amorphous SnO2, reaction Sn-O + H2 → Sn-H + H-O of one molecule with one Sn-O bond, at one 2.03 Å bond picked as typical, with the attacked Sn bonded to 6 O, and the leaving O to 3 Sn at angles of 107° and 127° to the bond
functional: r2SCAN+rVV10
remark: barely checked against measurements; a learned potential made the glass; probably about 0.2 eV too low, to judge by coupled cluster on molecules; the search is unsure in glasses with a metal; reducing the cations instead may be far more favourable; the attacked bond doesn't fully break
transition-state energy relative to the gas-phase molecule and pristine glass: 2.10 eV
activation energy relative to the molecule's lowest-energy state next to the bond: 1.74 eV